- monoclinic CoCuOS (space group Cm): BLYP density of states within about 0.4 eV of the Fermi level 0.768 states/eV per atom, largest spin moment on one atom 2.211 μB
- orthorhombic CdPdSi (space group Fmmm), at 1.5 GPa: DFT-PBEsol lattice constant a 5.447 Å, lattice constant b 7.891 Å, lattice constant c 9.192 Å, density 8.302 g/cm³, mean distance to the nearest neighbour 2.631 Å, shortest distance from Pd to its first shell of neighbours 2.586 Å